First-principles data

According to rev-vdW-DF2, BiInS3 [No. 160] has a ΔH_f of -0.46 eV/atom.
According to r²SCAN+rVV10, from the optical spectrum, MgNa2P [No. 129] has a Drude plasma frequency of 2.73 eV.
At the r2SCAN level, Ag2ZnSiO4 [C222] shows a ΔH_f of -1.57 eV/atom.
At the PBEsol level, C3PTh4 [No. 221] shows a ΔH_f of -0.45 eV/atom.